KRuOCl4 in C2/m / OFR2 / D(E) averaged from about 0.4 eV below to about 0.4 eV above EF: 0.588 states/eV per atom / spin polarization ratio near the Fermi energy: -27.96 % / largest local magnetic moment (spin contribution): 0.538 μB
LaYAuSi3 in Fmmm, Cd_Au, on 1 of 4 sublattice sites / r2SCAN meta-GGA / unit-cell edge length a: 8.248 Å / cell length b: 8.658 Å / unit-cell edge length c: 14.35 Å / doped-site bond distance d_avg, averaged over the 3 nearest neighbours: 2.476 Å / ΔV_atom/V_atom: 0.780 %
Ni7As2Te in I4/mmm, (100) surface, 5.7 Å film / DFT (PBEsol) / D(E) averaged from about 0.2 eV below to about 0.2 eV above EF: 0.824 states/eV per atom
Sc4InSnC2 in P-6m2 / DFT (PBEsol) / V/N: 17.9 Å³ per atom
Pd2AuCu3 (110) in P4/mmm, 8.6 Å slab / r2SCAN meta-GGA / avg. NN distance rNN: 2.566 Å / distance between the top and bottom atomic planes of the slab: 6.527 Å / shortest nearest-neighbor distance: 2.525 Å
CaNiSiGe2 (100) in I4mm, 6.3 Å slab / HSE06 hybrid DFT / workfunction: 4.18 eV
MnPt2Ni9, thin (0001)-oriented layer, t_film ≈ 12 Å, surface ∥ parent {111}_cubic, outermost Ni → Pd / HISS (remark: doubtful) / D(E) averaged from about 0.2 eV below to about 0.2 eV above EF: 0.239 states/eV per atom
La3Co3Bi (0001) in P63/m, 8.5 Å slab / r2SCAN meta-GGA / specific surface energy: 1.07 J m-2